Computed values

Q: What does LDA give for Zn3Al4Ga (R-3m) (+2.4% shear strain between [1-100] and [11-20])?
A: The average DOS within approximately ±0.2 eV of the Fermi level is 0.345 states/eV per atom.

Q: What does MS-B86bl give for hexagonal tin telluride (SnTe) (P6₃/mmc)?
A: The average DOS within approximately ±0.2 eV of the Fermi level is 0.178 states/eV per atom, the mean carrier speed at the Fermi energy is 6.443 10⁵ m/s and the ΔE (vs. I4/mmm phase) is -8.37 meV/atom.

Task: estimate the HSE06 result for trigonal strontium iridium oxide (Sr₆IrO) (P3̄1m).
Answer: average DOS within approximately ±0.2 eV of the Fermi level 0.578 states/eV per atom, GH 6.72 GPa, Young's modulus (Voigt–Reuss–Hill average) 17.81 GPa, elastic constant C11 28.56 GPa, elastic constant C12 9.20 GPa and elastic constant C13 5.62 GPa

Task: estimate the PBEsol result for tetragonal zirconium tantalum germanide (Zr₅TaGe₄) (P4/m) (under biaxial strain of -2% in the (001) plane) (remark: doubtful: the k-mesh, or the interpolation on it, may be too coarse).
Answer: average DOS within approximately ±0.2 eV of the Fermi level 0.651 states/eV per atom

Task: estimate the PBEsol result for tetragonal manganese gallium germanide (MnGaGe) (P4/nmm) (under biaxial strain of +3.6% in the (001) plane).
Answer: average DOS within approximately ±0.2 eV of the Fermi level 0.819 states/eV per atom, spin polarization near EF -60.52 %, largest on-site spin moment 1.674 μ_B, spin-orbit-induced magnetic anisotropy energy (positive for an easy axis) 0.044 meV/atom, magnetocrystalline anisotropy energy density (positive for an easy axis) 0.463 MJ/m³ and atomic orbital magnetic moment (most magnetic element) 0.022 μ_B
Experiment gives unstrained MnGaGe (Cu2Sb type, P4/nmm) an ordered moment of 1.66 μB (for Mn, M(I) site).

Task: estimate the TM result for BaSrMg2In6 (C222) (-1.5% biaxial strain in the (001) plane).
Answer: average DOS within approximately ±0.2 eV of the Fermi level 0.310 states/eV per atom

Task: estimate the r2SCAN result for orthorhombic Nb-Mo compound NbMo₆ (Fmmm).
Answer: average DOS within approximately ±0.2 eV of the Fermi level 0.493 states/eV per atom

Q: What does PBEsol give for tetragonal strontium silver silicide (SrAg₂Si₂) (I4/mmm) (under biaxial strain of +1% in the (001) plane)?
A: The average DOS within approximately ±0.2 eV of the Fermi level is 0.309 states/eV per atom, the energy difference ΔE with respect to the unstrained lattice is 1.274 meV/atom and the mean biaxial stress (tension positive) is 1.089 GPa.